crystal  case  theory  remark  result
pristine (0001) facet of hexagonal-phase La2O3  Cl atom (bonded to 3 La of the surface) of reacted SiMe3Cl (split into C3H9Si (on O) and Cl (on La)), coverage 0.83 × 10¹⁴ cm⁻²  HSE06 ΔSCF on r2SCAN+rVV10 geometries  its lab check passed, but had no case like this; other products may be lower; a little less sure, as it converged slowly  core-level Cl 2p3/2 binding energy (from the vacuum level of the adsorbate-free surface, calibrated to one measured line) 202.37 eV
AlAs (F-43m) with Ge on 3.12% of the As sites (6.8×10²⁰ cm⁻³)  periodic array of neutral dopants, at the undoped r2SCAN lattice, no spin-orbit coupling  TASK on r2SCAN geometries  not checked against measurements  spectral weight kept by the unfolded band (at the Fermi surface) 62 %; share of the band on Ge (at the Fermi surface) 20 %; share of the band on the replaced atom before doping (at the Fermi surface) 2.6 %
a-In-Ga-O (cation ratio In:Ga = 1:5)  Ga atom (bonded to 5 O at 1.82 to 2.25 Å), melt-quench model no. 6, without defects  r2SCAN meta-GGA  such values missed their lab check; a learned potential made the glass  quadrupole coupling C_Q of ⁷¹Ga 26.6 MHz; field-gradient asymmetry η 0.37
clean 4H-SiC (11-20)  C atom (in C5H7O2; bonded to O and 3 C; one of 2 alike) of reacted acetylacetone (enol) (split into C5H7O2 (on C and Si) and H (on C)), coverage 0.93 × 10¹⁴ cm⁻²  HSE06 ΔSCF on r2SCAN+rVV10 geometries  not checked against measurements; other products may be lower  core-level C 1s binding-energy shift (relative to C bonded to O and 2 C in gaseous Hacac, C-O 1.25 Å, C-C 1.43 to 1.50 Å) -1.88 eV